Simulation summary

* tetragonal Mn₃CoAl₄ (space group P4/mmm, no. 123), Ge at the Al position (GeAl) (12-fold site), 1 in 16: DFT-LDA DOS within ~0.4 eV of EF 0.550 states/eV per atom, degree of spin polarisation around EF -32.63 %, total spin moment ms of the cell 29.53 μB, largest single-site spin moment (m_max) 2.685 μB
* tetragonal La₂Fe₂O₃S₂ (100) surface (space group I4/mmm, no. 139), 5.9 Å film: HSE06 hybrid DFT largest single-site spin moment (m_max) 3.363 μB
* ThPb3, (111) film, about 11 Å thick, with Sn for the outermost Pb: DFT (PBEsol) work function φ 3.89 eV
* cubic CaYAuAg (110) surface (space group F-43m, no. 216), 10.1 Å film: HSE06 hybrid DFT calculated bandgap energy 0.00 eV
* trigonal Bi₂InSb₃Te₉ (space group P3m1, no. 156): HSE06+D3(BJ) calculated largest Eg near the Fermi energy 0.435 eV, calculated energy gap between occupied and unoccupied states 0.435 eV
* tetragonal In₄AlP₅ (100) surface (space group I-4m2, no. 119), 4.1 Å film: HSE06 hybrid DFT average nearest-neighbor distance 2.430 Å, film thickness (nucleus to nucleus) 2.655 Å, shortest interatomic distance 2.282 Å
* Sr3Zn8Ga3 (space group C2/m), neutral B interstitial, 28-atom cell, from the pure elements: r2SCAN meta-GGA energy of formation 0.31 eV
* rhombohedral BiCrF₆ (space group R-3, no. 148), neutral interstitial Cr (Crᵢ), 32-atom cell, from the pure elements: DFT (PBEsol) energy of formation 2.86 eV